Simulation summary

Mg₅YPt (No. 63), Cu substitutional on Pt, 1 of 6 replaced
functional: MACE-MPA-0 (machine-learned potential)
energy of substitution: 2.11 eV

Ba₃Fe₂O₅Br₂ (No. 199), F substitutional on O (4-fold site), 1 of 10 replaced
functional: HSE06
remark: not the ground state
computed widest gap in the density of states around E_F: 1.556 eV
computed highest occupied to lowest unoccupied eigenvalue gap: 1.297 eV
total spin magnetic moment of the cell: 19 μ_B
largest local spin magnetic moment μ_spin: 4.091 μ_B